formula, system, theory, remark, transition level above valence band of amorphous HfO2 (+5/+4) [eV], transition level above valence band of amorphous HfO2 (+4/+3) [eV]
N substituting for O near the a-HfO₂/a-SiO₂ interface, "within a-HfO₂, 1.3 Å beyond interface 1, first shell of 3 Hf", HISS, one site in one model; a metastable level in HSE06; a nearby site is lower; a lower state of another sort isn't counted; includes a wider rearrangement of the stack; not converged with the cell's size; an unsure charge correction; the same calculation in HSE06 missed its lab check, 2.30, 2.19